- FeGaAl [I4mm, #107]: DFT-PBEsol mean atomic volume 12.5 Å³ per atom
- FeAsTe [P21/c]: SevenNet-l3i5 (machine-learned potential) mean atomic volume 18.3 Å³ per atom
- CdHg₃S₂TeSe [Imm2, #44]: DFT-PBEsol mean atomic volume 28.3 Å³ per atom
- Na4TlI5 [Immm]: r²SCAN+rVV10 mean atomic volume 34.9 Å³ per atom